Simulation summary

1. RaAg2SiSe4(001) surface [I222, No. 23], 12.5-Å-thick slab: HLE16 calculated band gap 2.2 eV
2. Ca2GaAl2(010) surface [C2/m, No. 12], 8.9-Å-thick slab: HSE03 work function 3.5 eV
3. Fe15Co [Pm-3m, No. 221]: DFT-PBEsol density of states within about 0.4 eV of the Fermi level 0.904 states/eV per atom, spin polarisation near the Fermi level 29.04 %, largest spin moment on one atom 2.268 μB
4. KCrO2 [P63/mmc], neutral Cr vacancy, 32-atom cell: vdW-DF-cx (remark: not the ground state) net spin moment of the cell 18 μB, largest spin moment on one atom 2.729 μB
5. RuRhCoAl [P3m1, No. 156], neutral antisite Al on the Ru sublattice, 36-atom host supercell: DFT-r2SCAN (remark: doubtful) net spin moment of the cell 23.9 μB
6. Mn5Si3-type Y5Si3: r2SCAN+SOC density of states within about 0.4 eV of the Fermi level 0.565 states/eV per atom
7. Ca2ZrPd9 [P4/mmm, No. 123], neutral vacancy on the Ca sublattice, pure-element reservoirs, 24-atom supercell: PET-OMat-S (machine-learned potential) defect formation energy 3.7 eV
8. VPt2Si3 [P-4m2, No. 115]: DFT-r2SCAN volume 16 Å³/atom
9. CrRu2(10-10) surface [P63/mmc, No. 194], 14.2-Å-thick slab: MVS (remark: doubtful) density of states within about 0.2 eV of the Fermi level 0.835 states/eV per atom, spin polarisation near the Fermi level 11.15 %, largest spin moment on one atom 3.339 μB
10. MoRuGe [P-6m2], (11-20) surface, 4.2 Å film: MACE-MPA-0 (machine-learned potential) surface energy 1.9 J/m2
11. In5P2AsSb2 [Cm], neutral H interstitial, 30-atom cell: DFT (LDA) calculated gap between filled and empty levels 0.000 eV
12. Ca5Ag2Al [Fmmm, No. 69], Si incorporated on the Al sublattice, 1 of 4 replaced: DFT-r2SCAN lattice constant a 11.26 Å, lattice constant b 11.28 Å, lattice constant c 14.87 Å, mean distance from the doped site to its 10 nearest neighbours 3.366 Å, change in volume per atom -1.148 %
13. HfZr5B3N2 [Cm, No. 8]: MS-B86bl (remark: doubtful: it includes the strain energy of another functional's geometry) energy of formation -0.9 eV/atom
14. In3Al3B2N8 [Cmm2, No. 35], neutral vacancy on the Al sublattice (site 2 of 2), pure-element reservoirs, 32-atom supercell: DFT-PBEsol defect formation energy 7.6 eV
15. Ir2CoAl4 [R-3m], (0001) surface, 13.3 Å film: DFT-r2SCAN mean distance to the nearest neighbour 2.484 Å, distance between the film's outermost nuclei 11.47 Å, shortest distance between two atoms 2.474 Å
16. CaAuZn3 [I4mm], (100) surface, 6.1 Å film: WC (remark: doubtful) work function 3.0 eV